First-principles data

crystal & space group & system & theory & result \\
\hline
RbSb$_{2}$(110) & C2/m, #12 & thickness t = 4.0 Å & DFT (PBEsol) & mean NN distance 3.005 Å; z$_{max}$ − z$_{min}$ of the slab's atomic positions 2.892 Å; min. internuclear distance 2.749 Å \\
HfTi2VSe8 & P2/m & sheet, 2 layers & r2SCAN+D3(BJ) & mean NN distance 2.546 Å; z$_{max}$ − z$_{min}$ of the atomic positions 9.247 Å; mean interlayer distance 6.127 Å \\